Computed values

## α-quartz SiO$_{2}$(10$\bar{1}$0) surface with 7.6 vicinal Si-OH groups per nm², etch step (*O)2Si(OH)2 + H2O(g) → (*O)Si(OH)3 + *OH (H2O breaking the Si-O back bond, with a neighbouring group of the surface as the proton's relay; once the site has reacted with 1 H2O), simulation box with 1.31 nm² in-plane area
r²SCAN+rVV10 results
length of the new Si-O bond in the product: 1.63 Å
length of the new O-H bond in the product (shorter of two): 0.98 Å
length of the new O-H bond in the product (longer of two): 0.98 Å